DFT results

Calculations on the Ir2Si-terminated MnP-type IrSi(101) / 7 atomic planes of Ta-terminated rock-salt TaN(111) / Ir2Si-terminated MnP-type IrSi(101) junction (listed from the bottom up, matched at 4:12:4 surface cells, strained by up to 3.1%, each crystal's close-packed rows turned from the last one's by 13° then 13°, the two leads aligned) with RPBE (remark: the same calculation in r2SCAN missed its lab check; an idealized interface; a layer is distorted or partly rebuilt; a lower structure may exist) yield a work of adhesion between TaN and upper IrSi of 4.57 J m⁻².
With rev-vdW-DF2, we obtain for the aluminum acetylacetonate species Al(acac)(CH₃) on Ru(0001) (acac: acetylacetonate) a d_max(C-O) within the adsorbate of 1.43 Å.
Calculations on SiH₂Cl₂ + Al(C₂H₅)₃ → SiHCl₂CH₂CH₃ + AlH(C₂H₅)₂ (gas-phase ligand exchange) with ωB97X-D3(BJ) yield a first reactant's reacting Si–H bond length of 1.47 Å, a BO_Mayer(Si–H) of the reacting bond in reactant 1 of 0.94, a Si partial charge in the first reactant (Hirshfeld scheme) of 0.35 e, a length of the reacting Al–C bond in the second reactant of 1.96 Å, a BO_Mayer(Al–C) of the reacting bond in reactant 2 of 1.03 and a Hirshfeld (stockholder) charge of aluminum in the second reactant of 0.57 e.
Calculations on the cleavage of the Si–N bond of the silicon nitride cluster model Si(NH₂)(OH)₂-N(SiH₃)₂ by HF in aqueous solution (3 further explicit waters, etchant at 1 mol/L, associative path) with LC-ωPBE-D3(BJ)/SMD//B3LYP-D4 (remark: this method missed its lab check; in ωB97M-V/SMD it lies below a neighboring minimum, so is no barrier from that side) yield a ΔG(separated reactants → TS2) at 25 °C (H transfer) of 37.3 kJ mol⁻¹ and a relative free energy of TS3 (2 H transfers, 25 °C, isolated reactants = 0) of 41.3 kJ mol⁻¹.